First-principles data

[a photodiode's simulation (drift-diffusion, with G0W0's gap and AMSET on r²SCAN's bands)] quartz-type GaAsO4, wavelength: 193, thickness: 1000, diameter: 30, bias: 2, gap: G0W0, bands: semilocal: quantum efficiency at 193 nm = 0.00 %, bandwidth-efficiency product = 0.00 GHz